{"formula": "tetragonal Li2NbSe2", "sg": "P-4m2", "xc": "WC", "remark": "doubtful: the cell is unstable against strain in DFT", "C11 [GPa]": -190.0, "C12 [GPa]": 264.7, "C13 [GPa]": 22.73, "C33 [GPa]": 41.26, "C44 [GPa]": -11.65}
{"formula": "cubic LiPd2Pb", "sg": "Fm-3m", "case": "with the lattice vectors of LiPd2Ge", "xc": "PET-OMAD-S (machine-learned potential)", "C11 [GPa]": 252.1, "C12 [GPa]": 281.9, "C44 [GPa]": 70.42}